r2SCAN run on GaCuCa (No. 44) finished: C_abs/V of a small sphere in water (400–700 nm) = 21 μm²/μm³, C_abs/V of a small sphere in water (700–1350 nm) = 4.3 μm²/μm³
r2SCAN+SOC run on In5S5Br (No. 31) finished: valence-band spin-splitting energy = 12 meV, spin splitting ΔCB = 14 meV